First-principles data

CrGa3Te6 (P-1, #2) / r²SCAN+rVV10 / crystal density 5.58 g cm⁻³ / energy relative to competing phases 62 meV atom⁻¹ / energy of cohesion 3.13 eV atom⁻¹
YGe3N3 (P-31m, #162) / r2SCAN meta-GGA / theoretical E_gap 1.7 eV
SnGe(111) (P21/m, #11) / r2SCAN meta-GGA / VBM depth below vacuum 4.3 eV
VAlScFeN4 (R3m, #160) / r2SCAN meta-GGA / V/N 10 Å3/atom
CrAlSc3N5 (R3m, #160) / r2SCAN meta-GGA / magnetization M 0.0 μ_B/atom
cristobalite-type BPO4 (I-4) / HSE06 hybrid DFT / theoretical direct gap Eg^dir 9.90 eV
Li3GeS2(0001) (R-3m, #166) / r2SCAN meta-GGA / surface energy per unit area 0.3 J/m^2
Al2Li3H4 (R-3m, #166), spin-restricted / r²SCAN+rVV10 / enthalpy of formation -0.3 eV atom⁻¹